Computed values

When the etch step *NbBr + *Br → NbBr2(g) (the Nb is an adatom, and takes Br from the terrace) on Nb(110) with 0.8 Br/nm² on the terrace (1.23 nm² cell) is calculated with r2SCAN+rVV10, the interatomic Nb-Br distance in the activated complex (bond made by the reaction) is 2.97 angstrom, the length of the shortest of 4 scissile Nb-Br bonds in the transition-state geometry is 2.70 angstrom, the Nb–Br separation at the saddle point (longest of 4 bonds broken in the reaction) is 4.27 angstrom and the lower bound for the TS imaginary mode (magnitude) is 54 cm-1.